Relaxed structures from a DFT study of an adatom of Pd on free-standing monolayer 1T-SnSe2

They can include metastable forms and reference structures, such as a clean host or a free molecule. Learned potentials proposed many of the starting structures, and made any amorphous part.

A slab (PdSe72Sn36, charge -2), relaxed in r2SCAN+rVV10:
109
Lattice="22.8928 0 0 -11.4464 19.8258 0 0 0 19" pbc="T T F"
Se 2.072 1.197 7.799
Se 20.816 1.198 7.8
Se 11.445 17.432 7.8
Se 9.554 1.117 7.913
Se 13.338 1.117 7.916
Se -0.001 4.44 7.948
Se 7.62 4.4 7.93
Se 11.447 4.382 7.916
Se 15.272 4.4 7.934
Se -1.894 7.723 7.912
Se 1.891 7.724 7.911
Se 5.744 7.717 7.914
Se 9.518 7.723 7.915
Se 13.374 7.722 7.916
Se 17.147 7.716 7.915
Se -3.817 11.014 7.899
Se -0.001 10.997 7.891
Se 3.815 11.015 7.901
Se 7.636 10.994 7.915
Se 11.445 11.027 7.932
Se 15.255 10.993 7.914
Se -5.705 14.326 7.91
Se -1.924 14.328 7.89
Se 1.923 14.328 7.893
Se 5.703 14.326 7.913
Se -7.604 17.607 7.947
Se -3.813 17.603 7.91
Se 0 17.624 7.9
Se 3.811 17.604 7.914
Se 5.696 1.106 7.952
Se 17.194 1.106 7.957
Se 3.805 4.383 7.952
Se 19.085 4.382 7.955
Se 9.553 14.339 7.955
Se 13.336 14.339 7.953
Se 7.601 17.607 7.951
Sn -0.003 0.001 8.72
Sn 11.445 -0.001 9.486
Sn 5.721 3.304 9.532
Sn 9.538 3.307 9.499
Sn 13.353 3.307 9.502
Sn 17.17 3.304 9.537
Sn -3.82 6.629 9.51
Sn -0.001 6.639 9.51
Sn 3.818 6.629 9.508
Sn 7.632 6.608 9.499
Sn 11.445 6.609 9.493
Sn 15.259 6.608 9.502
Sn -5.723 9.914 9.486
Sn -1.91 9.92 9.476
Sn 1.908 9.92 9.477
Sn 5.721 9.914 9.486
Sn 9.54 9.912 9.5
Sn 13.351 9.912 9.501
Sn -7.617 13.205 9.508
Sn -3.812 13.214 9.475
Sn -0.001 13.218 9.464
Sn 3.81 13.213 9.478
Sn 7.614 13.204 9.51
Sn 11.446 13.219 9.534
Sn -5.699 16.507 9.509
Sn -1.903 16.52 9.475
Sn 1.901 16.52 9.478
Sn 5.697 16.507 9.513
Sn -3.797 19.819 9.507
Sn 3.795 19.819 9.512
Sn -1.903 3.357 9.56
Sn 1.902 3.357 9.558
Sn -9.492 16.501 9.559
Sn 9.49 16.5 9.561
Sn -7.59 19.796 9.558
Sn 7.588 19.795 9.562
Se 3.803 2.197 11.103
Se 7.641 2.223 11.089
Se 11.445 2.201 11.071
Se 15.249 2.223 11.094
Se 19.089 2.197 11.107
Se 5.745 5.507 11.09
Se 9.523 5.499 11.077
Se 13.367 5.5 11.079
Se 17.146 5.508 11.093
Se -1.907 5.578 11.106
Se 1.907 5.578 11.104
Se -0.001 8.843 11.066
Se 7.628 8.813 11.07
Se 11.445 8.828 11.078
Se 15.263 8.814 11.071
Se -3.822 8.852 11.071
Se 3.819 8.851 11.071
Se -5.693 12.093 11.07
Se -1.92 12.11 11.052
Se 1.917 12.11 11.053
Se 5.691 12.092 11.072
Se 9.549 12.096 11.092
Se 13.342 12.097 11.091
Se -7.57 15.386 11.104
Se -3.79 15.405 11.065
Se -0.002 15.433 11.052
Se 3.787 15.405 11.068
Se 7.569 15.385 11.107
Se 11.446 15.434 11.105
Se -5.663 18.689 11.103
Se -1.873 18.709 11.07
Se 1.869 18.709 11.072
Se 5.662 18.689 11.108
Pd -0.001 0.001 11.201
Se 0 2.439 11.189
Se -9.335 18.607 11.189
Se 9.335 18.607 11.19

A slab (PdSe72Sn36, charge +2), relaxed in HSE06:
109
Lattice="22.9362 0 0 -11.4681 19.8634 0 0 0 19" pbc="T T F"
Se 2.064 1.243 7.737
Se 11.424 17.454 7.739
Se 5.791 1.118 7.915
Se 3.866 4.449 7.878
Se 7.697 4.419 7.915
Se 1.894 7.747 7.933
Se 5.757 7.733 7.893
Se 9.59 7.705 7.923
Se 3.802 11.047 7.922
Se 7.649 11.011 7.893
Se 11.489 10.988 7.915
Se 9.549 14.292 7.879
Se 13.395 14.29 7.916
Se 5.706 14.351 7.933
Se 9.579 1.095 7.989
Se 13.405 1.094 8.021
Se 20.951 1.147 7.952
Se -0.017 4.434 7.991
Se 11.511 4.396 7.976
Se 15.33 4.392 8.02
Se -1.925 7.731 8.015
Se 13.416 7.696 7.976
Se 17.222 7.708 8.021
Se 15.309 11.02 7.989
Se -3.841 11.054 8.023
Se -0.032 11.055 7.984
Se -5.764 14.381 8.033
Se -1.949 14.368 8.025
Se 1.878 14.364 7.984
Se -7.721 17.699 8.02
Se -3.867 17.665 8.033
Se -0.025 17.663 8.023
Se 3.811 17.665 8.016
Se 7.622 17.662 7.995
Se 17.244 1.085 8.058
Se 19.15 4.389 8.057
Sn -11.339 19.788 8.687
Sn 3.9 0.09 9.455
Sn 9.591 3.316 9.528
Sn 5.795 3.359 9.46
Sn 1.988 3.465 9.466
Sn 7.673 6.631 9.479
Sn 11.489 6.609 9.526
Sn 3.855 6.69 9.462
Sn 5.73 9.934 9.465
Sn 9.562 9.903 9.479
Sn 13.392 9.899 9.528
Sn 1.909 9.958 9.51
Sn 3.799 13.232 9.51
Sn 7.602 13.18 9.461
Sn 11.456 13.165 9.46
Sn 9.462 16.41 9.47
Sn 13.339 16.441 9.456
Sn 7.673 0.018 9.557
Sn 11.474 0.001 9.581
Sn 13.4 3.304 9.576
Sn 17.214 3.304 9.602
Sn -1.876 3.373 9.636
Sn -3.817 6.64 9.601
Sn 15.306 6.607 9.576
Sn 0.015 6.686 9.552
Sn -5.732 9.926 9.58
Sn -1.917 9.958 9.575
Sn 15.289 13.21 9.557
Sn -3.834 13.253 9.6
Sn -0.016 13.252 9.565
Sn 1.886 16.545 9.575
Sn 5.686 16.507 9.553
Sn -5.745 16.559 9.618
Sn -1.926 16.557 9.6
Sn 3.81 19.849 9.601
Sn 7.611 19.803 9.638
Se 3.828 2.241 11.006
Se 5.74 5.534 11.029
Se 7.644 8.829 11.038
Se 5.724 12.11 11.05
Se 9.545 12.125 11.029
Se 11.441 15.427 11.009
Se -9.759 18.878 10.994
Se 7.635 2.232 11.079
Se 11.475 2.209 11.129
Se 9.558 5.522 11.075
Se 13.389 5.512 11.126
Se 1.981 5.6 11.065
Se 11.465 8.825 11.075
Se 15.292 8.822 11.129
Se 0.019 8.86 11.116
Se 3.842 8.85 11.05
Se 1.912 12.139 11.097
Se 13.353 12.135 11.079
Se -1.918 12.153 11.148
Se 7.608 15.344 11.065
Se -0.016 15.448 11.149
Se 3.805 15.418 11.117
Se -7.728 15.498 11.12
Se -5.818 18.807 11.119
Pd 22.558 0.223 11.203
Se 19.222 2.146 11.165
Se 15.325 2.189 11.161
Se 17.235 5.498 11.16
Se -1.863 5.554 11.175
Se -3.813 8.842 11.157
Se -5.757 12.155 11.15
Se -3.852 15.466 11.174
Se 1.905 18.745 11.157
Se 5.728 18.701 11.176
Se -1.936 18.772 11.151
Se 0.222 2.528 11.261
Se 9.396 18.411 11.263

A slab (PdSe72Sn36, charge +1, net moment 1 μB), relaxed in HSE06:
109
Lattice="22.9362 0 0 -11.4681 19.8634 0 0 0 19" pbc="T T F"
Se 20.891 1.2 7.782
Se 11.487 17.492 7.789
Se 13.372 1.098 7.948
Se 17.188 1.1 7.936
Se 2.039 1.174 7.867
Se 11.444 4.402 7.938
Se 15.267 4.409 7.909
Se 19.09 4.428 7.895
Se -1.902 7.738 7.901
Se 9.535 7.71 7.937
Se 13.359 7.713 7.905
Se 17.186 7.726 7.883
Se -3.814 11.041 7.889
Se 0.018 11.046 7.923
Se 7.638 11.032 7.946
Se 11.453 11.019 7.91
Se 15.284 11.022 7.885
Se -5.717 14.347 7.905
Se 9.548 14.338 7.939
Se 13.381 14.322 7.9
Se -1.893 14.356 7.925
Se 1.93 14.357 7.95
Se 5.708 1.088 8.005
Se 9.542 1.1 7.964
Se 0.01 4.435 7.957
Se 3.798 4.398 8.002
Se 7.618 4.397 7.969
Se 1.92 7.73 7.951
Se 5.724 7.714 7.96
Se 3.833 11.044 7.95
Se 5.745 14.358 7.967
Se -7.621 17.653 7.963
Se -3.813 17.66 7.955
Se 0.012 17.661 7.953
Se 3.838 17.659 7.968
Se 7.655 17.661 7.975
Sn 11.436 19.846 8.715
Sn -5.732 9.933 9.446
Sn 15.27 0.002 9.522
Sn 19.063 0.011 9.511
Sn 9.545 3.307 9.524
Sn 13.36 3.312 9.497
Sn 17.169 3.331 9.475
Sn -1.959 3.422 9.483
Sn 3.821 6.642 9.538
Sn 7.637 6.612 9.522
Sn 11.455 6.614 9.49
Sn 15.274 6.624 9.465
Sn -3.844 6.67 9.454
Sn -0.009 6.669 9.505
Sn -1.911 9.948 9.465
Sn 1.914 9.948 9.505
Sn 5.732 9.931 9.517
Sn 9.549 9.915 9.496
Sn 13.374 9.916 9.465
Sn -7.613 13.2 9.457
Sn -3.808 13.233 9.467
Sn 0.008 13.246 9.495
Sn 3.824 13.244 9.523
Sn 7.638 13.224 9.522
Sn 11.469 13.205 9.477
Sn -9.482 16.458 9.493
Sn -5.695 16.521 9.51
Sn -1.895 16.546 9.508
Sn 5.723 16.546 9.546
Sn 9.543 16.506 9.516
Sn 1.913 16.552 9.524
Sn -3.804 19.851 9.542
Sn -0.001 19.861 9.52
Sn 5.726 3.305 9.557
Sn 1.89 3.369 9.59
Sn -7.604 19.814 9.595
Se 19.118 2.225 11.025
Se 13.377 5.522 11.046
Se 17.196 5.532 11.023
Se -1.965 5.602 11.046
Se 11.47 8.824 11.046
Se 15.293 8.829 11.019
Se -3.837 8.852 11.022
Se -5.72 12.112 11.024
Se -1.912 12.137 11.042
Se 13.389 12.126 11.025
Se 11.486 15.444 11.03
Se 3.766 2.175 11.115
Se 7.635 2.197 11.104
Se 11.465 2.207 11.078
Se 15.29 2.219 11.06
Se 5.719 5.514 11.102
Se 9.553 5.516 11.076
Se 1.897 5.577 11.111
Se 3.82 8.848 11.087
Se 7.643 8.826 11.075
Se -0.013 8.858 11.059
Se 1.909 12.145 11.074
Se 5.736 12.139 11.088
Se 9.567 12.131 11.06
Se -7.597 15.357 11.051
Se -3.802 15.422 11.063
Se 0.006 15.443 11.075
Se 3.822 15.448 11.098
Se 7.651 15.446 11.098
Se -5.685 18.718 11.116
Se -1.894 18.746 11.091
Se 9.523 18.745 11.073
Se 1.913 18.761 11.09
Se 5.734 18.767 11.097
Pd 0.197 0.11 11.218
Se -0.129 2.509 11.192
Se -9.351 18.496 11.204

A slab (PdSe72Sn36, charge +1, net moment 1 μB), relaxed in HSE06:
109
Lattice="22.9362 0 0 -11.4681 19.8634 0 0 0 19" pbc="T T F"
Se 2.043 1.202 7.784
Se 11.449 17.494 7.784
Se 5.744 1.102 7.935
Se 9.562 1.101 7.943
Se 20.897 1.178 7.862
Se 3.844 4.43 7.898
Se 7.666 4.411 7.91
Se 11.489 4.404 7.934
Se -1.92 7.731 7.949
Se 1.902 7.739 7.904
Se 5.748 7.727 7.888
Se 9.574 7.715 7.906
Se 13.399 7.712 7.934
Se -3.834 11.044 7.946
Se -0.017 11.046 7.923
Se 3.814 11.041 7.892
Se 7.651 11.023 7.888
Se 11.481 11.02 7.91
Se 15.296 11.033 7.942
Se 5.717 14.347 7.905
Se 9.554 14.32 7.899
Se 13.386 14.338 7.935
Se -1.931 14.358 7.945
Se 1.894 14.356 7.923
Se -0.013 17.662 7.947
Se 13.392 1.101 7.956
Se 17.227 1.09 7.997
Se -0.009 4.437 7.957
Se 15.317 4.399 7.963
Se 19.138 4.4 7.997
Se 17.211 7.716 7.956
Se -5.746 14.359 7.962
Se -7.657 17.663 7.972
Se -3.84 17.661 7.962
Se 3.814 17.661 7.95
Se 7.621 17.654 7.959
Sn -11.44 19.848 8.713
Sn 3.87 0.012 9.511
Sn 7.664 0.003 9.518
Sn 11.468 0 9.514
Sn 5.765 3.331 9.476
Sn 9.574 3.314 9.494
Sn 13.39 3.309 9.517
Sn 17.209 3.307 9.55
Sn 1.956 3.424 9.488
Sn -3.823 6.644 9.534
Sn 7.661 6.625 9.467
Sn 11.479 6.615 9.488
Sn 15.298 6.614 9.517
Sn 0.008 6.671 9.506
Sn 3.842 6.671 9.458
Sn -5.733 9.932 9.513
Sn -1.915 9.95 9.503
Sn 1.91 9.95 9.467
Sn 5.731 9.934 9.451
Sn 9.561 9.917 9.467
Sn 13.386 9.916 9.494
Sn -3.825 13.245 9.517
Sn -0.008 13.248 9.492
Sn 3.807 13.235 9.468
Sn 7.613 13.201 9.458
Sn 11.466 13.206 9.476
Sn 15.298 13.225 9.517
Sn -5.724 16.547 9.541
Sn 1.895 16.548 9.504
Sn 5.695 16.522 9.507
Sn 9.482 16.458 9.489
Sn 13.393 16.507 9.511
Sn -1.914 16.554 9.518
Sn 3.803 19.853 9.535
Sn -1.892 3.372 9.586
Sn 7.603 19.817 9.587
Se 3.816 2.225 11.027
Se 5.739 5.532 11.026
Se 9.559 5.522 11.046
Se 1.963 5.605 11.049
Se 7.643 8.83 11.023
Se 11.466 8.825 11.045
Se 3.836 8.854 11.026
Se 1.909 12.14 11.042
Se 5.719 12.115 11.026
Se 9.547 12.128 11.026
Se 7.596 15.361 11.049
Se 11.45 15.446 11.027
Se 7.646 2.219 11.058
Se 11.471 2.207 11.072
Se 15.3 2.198 11.097
Se 19.167 2.177 11.109
Se 13.383 5.516 11.071
Se 17.215 5.515 11.096
Se -1.9 5.579 11.109
Se -3.821 8.85 11.084
Se 15.293 8.826 11.071
Se 0.01 8.86 11.06
Se -5.737 12.14 11.083
Se -1.911 12.147 11.07
Se 13.37 12.133 11.058
Se -7.651 15.446 11.093
Se -3.823 15.45 11.092
Se -0.007 15.445 11.071
Se 3.801 15.425 11.061
Se -9.524 18.741 11.072
Se 1.894 18.749 11.084
Se 5.687 18.72 11.11
Se -5.734 18.767 11.094
Se -1.914 18.762 11.084
Pd 22.743 0.114 11.216
Se 0.124 2.514 11.195
Se 9.356 18.5 11.195

A slab (PdSe72Sn36), relaxed in HSE06:
109
Lattice="22.9362 0 0 -11.4681 19.8634 0 0 0 19" pbc="T T F"
Se 2.04 1.177 7.795
Se 20.897 1.177 7.786
Se 11.469 17.509 7.795
Se 5.721 1.096 7.926
Se 9.548 1.107 7.875
Se 13.38 1.107 7.867
Se 17.212 1.096 7.91
Se 0 4.447 7.909
Se 3.81 4.408 7.921
Se 7.63 4.408 7.888
Se 11.463 4.414 7.867
Se 15.299 4.409 7.877
Se 19.125 4.409 7.909
Se -1.913 7.733 7.868
Se 1.911 7.732 7.872
Se 5.731 7.72 7.875
Se 9.551 7.728 7.871
Se 13.378 7.729 7.867
Se 17.2 7.723 7.867
Se -3.826 11.039 7.855
Se -0.002 11.038 7.851
Se 3.822 11.036 7.855
Se 7.648 11.04 7.875
Se 15.284 11.042 7.875
Se 11.466 11.052 7.889
Se -5.732 14.345 7.881
Se -1.914 14.348 7.855
Se 1.908 14.347 7.851
Se 5.728 14.343 7.873
Se 9.556 14.36 7.922
Se 13.379 14.362 7.926
Se -7.619 17.641 7.922
Se 7.617 17.64 7.909
Se -3.821 17.655 7.881
Se -0.004 17.658 7.855
Se 3.815 17.654 7.869
Sn -0.002 0.001 8.751
Sn 9.555 3.314 9.439
Sn 13.377 3.314 9.431
Sn -3.828 6.647 9.445
Sn 7.645 6.622 9.44
Sn 11.466 6.623 9.426
Sn 15.287 6.622 9.431
Sn -5.733 9.935 9.425
Sn -1.914 9.941 9.418
Sn 1.91 9.942 9.419
Sn 5.728 9.935 9.429
Sn 9.556 9.932 9.441
Sn 13.376 9.932 9.439
Sn -3.817 13.238 9.424
Sn -0.002 13.244 9.409
Sn 3.814 13.239 9.419
Sn -1.905 16.551 9.424
Sn 1.902 16.551 9.418
Sn -0.002 19.861 9.425
Sn 3.798 19.855 9.445
Sn 5.732 3.312 9.482
Sn 17.201 3.312 9.466
Sn -1.908 3.369 9.505
Sn 1.903 3.367 9.512
Sn 3.822 6.647 9.454
Sn -0.003 6.654 9.453
Sn -7.627 13.229 9.46
Sn 7.623 13.23 9.455
Sn 11.466 13.244 9.482
Sn -9.505 16.53 9.523
Sn -5.707 16.538 9.466
Sn 5.705 16.539 9.454
Sn 9.504 16.532 9.512
Sn -7.599 19.83 9.523
Sn 7.597 19.832 9.506
Sn -3.802 19.855 9.46
Se 3.809 2.204 11.041
Se 7.658 2.209 11.018
Se 11.468 2.207 10.991
Se 15.276 2.209 11.005
Se 19.119 2.204 11.027
Se 5.738 5.532 11.017
Se 9.561 5.522 10.996
Se 13.373 5.521 10.99
Se 17.194 5.53 11.005
Se -1.938 5.601 11.027
Se 1.93 5.6 11.033
Se 7.641 8.831 10.995
Se 11.466 8.823 10.996
Se 15.291 8.828 10.991
Se -3.832 8.854 10.992
Se -0.003 8.86 10.994
Se 3.827 8.855 10.998
Se -5.717 12.119 11
Se -1.907 12.141 10.981
Se 1.904 12.143 10.979
Se 5.713 12.122 10.998
Se 9.547 12.129 11.017
Se 13.384 12.128 11.018
Se -7.586 15.389 11.043
Se -3.795 15.433 11.003
Se 0 15.444 10.981
Se 3.794 15.436 10.994
Se 7.583 15.392 11.034
Se 11.464 15.463 11.041
Se -5.652 18.739 11.044
Se 5.648 18.742 11.028
Se -1.886 18.755 11
Se 1.885 18.756 10.993
Se -0.005 2.457 11.113
Se -9.346 18.639 11.123
Se 9.338 18.64 11.114
Pd -0.002 0.001 11.214

A slab (PdSe72Sn36, charge +2), relaxed in r2SCAN+rVV10:
109
Lattice="22.8928 0 0 -11.4464 19.8258 0 0 0 19" pbc="T T F"
Se 2.05 1.214 7.757
Se 20.832 1.195 7.835
Se 11.419 17.443 7.761
Se 5.749 1.101 7.94
Se 3.851 4.437 7.885
Se 7.669 4.403 7.924
Se 1.884 7.732 7.947
Se 5.74 7.718 7.901
Se 9.569 7.695 7.933
Se 3.79 11.026 7.94
Se 7.633 10.995 7.902
Se 11.47 10.985 7.935
Se 5.693 14.326 7.939
Se 9.532 14.273 7.889
Se 9.554 1.093 7.994
Se 13.364 1.098 8.024
Se 17.17 1.096 8.026
Se -0.018 4.434 7.973
Se 11.479 4.393 7.985
Se 15.284 4.397 8.026
Se 19.083 4.417 8.032
Se -1.928 7.723 8.035
Se 13.384 7.693 7.993
Se 17.178 7.708 8.039
Se -0.033 11.031 8.013
Se 15.275 11.007 8.011
Se -5.737 14.333 8.043
Se -1.937 14.332 8.047
Se 1.875 14.334 8.006
Se 13.367 14.296 7.953
Se -7.649 17.631 7.995
Se -3.838 17.623 8.033
Se -0.018 17.627 8.036
Se 3.8 17.633 8.021
Se 7.604 17.627 7.97
Se -3.83 11.027 8.051
Sn -11.426 19.815 8.635
Sn 3.866 0.032 9.509
Sn 5.765 3.336 9.487
Sn 9.559 3.31 9.55
Sn 1.972 3.44 9.476
Sn 7.649 6.616 9.498
Sn 3.842 6.667 9.485
Sn 1.905 9.935 9.548
Sn 5.718 9.915 9.488
Sn 9.541 9.893 9.502
Sn 3.796 13.209 9.542
Sn 7.592 13.163 9.483
Sn 11.438 13.167 9.5
Sn 9.451 16.398 9.481
Sn 13.348 16.465 9.515
Sn 7.651 0.014 9.572
Sn 11.447 0.003 9.603
Sn 13.361 3.303 9.6
Sn 17.167 3.308 9.611
Sn -1.901 3.369 9.588
Sn -3.821 6.634 9.626
Sn 11.458 6.602 9.553
Sn 15.265 6.605 9.609
Sn 0.011 6.668 9.577
Sn -1.913 9.937 9.622
Sn 13.358 9.894 9.564
Sn 17.165 9.914 9.62
Sn -3.823 13.224 9.64
Sn -0.012 13.225 9.61
Sn 15.259 13.195 9.589
Sn -5.724 16.521 9.623
Sn -1.916 16.525 9.629
Sn 1.886 16.514 9.606
Sn 5.68 16.482 9.567
Sn 3.794 19.819 9.61
Sn 7.582 19.79 9.584
Se 3.798 2.227 11.047
Se 7.613 2.222 11.116
Se 19.155 2.157 11.146
Se 5.723 5.518 11.064
Se 9.53 5.512 11.112
Se 1.968 5.576 11.095
Se 3.837 8.826 11.091
Se 7.627 8.812 11.074
Se 11.434 8.813 11.119
Se 1.916 12.114 11.15
Se 5.718 12.088 11.088
Se 9.525 12.109 11.07
Se 13.325 12.124 11.132
Se 7.599 15.329 11.091
Se 11.412 15.428 11.056
Se -9.541 18.732 11.119
Pd 22.694 0.113 11.157
Se 11.442 2.207 11.166
Se 15.286 2.187 11.189
Se 0.181 2.467 11.236
Se -1.864 5.515 11.195
Se 13.353 5.504 11.168
Se 17.193 5.493 11.197
Se -3.809 8.818 11.213
Se 0.018 8.832 11.169
Se 15.253 8.813 11.181
Se -5.746 12.128 11.204
Se -1.912 12.129 11.208
Se -7.679 15.45 11.17
Se -3.839 15.438 11.214
Se -0.01 15.423 11.198
Se 3.808 15.398 11.157
Se 9.398 18.436 11.243
Se -1.927 18.741 11.189
Se 1.909 18.716 11.196
Se 5.74 18.683 11.186
Se -5.767 18.753 11.163

A slab (PdSe72Sn36, charge +2), relaxed in rev-vdW-DF2:
109
Lattice="23.0873 0 0 -11.5437 19.9942 0 0 0 19" pbc="T T F"
Se 2.077 1.22 7.739
Se 11.525 17.585 7.741
Se 20.998 1.207 7.783
Se 5.796 1.106 7.945
Se 7.732 4.436 7.921
Se -0.014 4.474 7.939
Se 3.889 4.47 7.873
Se 1.905 7.795 7.926
Se 5.79 7.781 7.891
Se 9.646 7.761 7.922
Se 3.825 11.121 7.925
Se 7.7 11.09 7.891
Se 11.568 11.081 7.921
Se 5.745 14.447 7.927
Se 9.617 14.392 7.874
Se 13.483 14.423 7.947
Se 7.663 17.769 7.942
Se 9.629 1.101 7.991
Se 13.47 1.105 8.003
Se 17.308 1.1 7.986
Se 11.569 4.43 7.969
Se 15.406 4.435 7.989
Se 19.244 4.455 7.986
Se -1.941 7.79 8.002
Se 13.491 7.761 7.969
Se 17.321 7.777 8.003
Se -3.861 11.127 8.03
Se -0.03 11.128 7.994
Se 15.404 11.106 7.992
Se -5.781 14.458 8.038
Se -1.953 14.457 8.04
Se 1.892 14.456 7.995
Se -7.695 17.771 7.99
Se -3.868 17.772 8.038
Se -0.022 17.774 8.03
Se 3.828 17.78 8.004
Sn -11.534 19.989 8.612
Sn 3.898 0.023 9.534
Sn 5.808 3.362 9.511
Sn 1.982 3.464 9.475
Sn 3.873 6.721 9.496
Sn 7.713 6.671 9.514
Sn 5.768 9.999 9.498
Sn 9.623 9.979 9.514
Sn 7.659 13.279 9.497
Sn 11.537 13.283 9.513
Sn 9.534 16.545 9.478
Sn 13.472 16.609 9.537
Sn 7.716 0.012 9.602
Sn 11.544 0.002 9.616
Sn 9.637 3.337 9.567
Sn 13.472 3.332 9.598
Sn 17.31 3.336 9.588
Sn -1.922 3.393 9.566
Sn -3.853 6.688 9.608
Sn 0.01 6.721 9.573
Sn 11.554 6.659 9.56
Sn 15.394 6.662 9.598
Sn -5.774 9.996 9.616
Sn -1.927 10.02 9.62
Sn 1.922 10.017 9.553
Sn 13.472 9.98 9.568
Sn -0.01 13.335 9.623
Sn 3.83 13.321 9.553
Sn 15.391 13.306 9.603
Sn 5.729 16.625 9.575
Sn 1.903 16.653 9.621
Sn 3.825 19.987 9.608
Sn 7.645 19.963 9.568
Sn -3.853 13.334 9.655
Sn -5.769 16.66 9.653
Sn -1.931 16.664 9.655
Se 3.814 2.246 11.089
Se 1.979 5.618 11.12
Se 5.77 5.566 11.105
Se 9.613 5.561 11.149
Se 3.869 8.901 11.123
Se 7.692 8.889 11.111
Se 11.534 8.888 11.149
Se 5.769 12.191 11.123
Se 9.608 12.214 11.105
Se 7.667 15.469 11.121
Se 11.504 15.568 11.091
Pd 22.923 0.096 11.164
Se 7.674 2.243 11.165
Se 11.542 2.228 11.2
Se 15.417 2.209 11.202
Se 19.301 2.186 11.152
Se 17.339 5.539 11.202
Se -1.884 5.555 11.204
Se 13.471 5.552 11.189
Se -3.839 8.885 11.228
Se 0.016 8.901 11.191
Se 15.385 8.885 11.2
Se -5.793 12.219 11.237
Se -1.926 12.223 11.239
Se 1.934 12.213 11.182
Se 13.438 12.227 11.166
Se 3.842 15.53 11.192
Se -7.736 15.568 11.218
Se -0.005 15.55 11.239
Se 5.791 18.849 11.206
Se -9.589 18.868 11.171
Se -5.807 18.909 11.218
Se -1.935 18.902 11.237
Se 1.93 18.877 11.229
Se 0.171 2.47 11.252
Se -3.866 15.562 11.261
Se 9.492 18.611 11.257
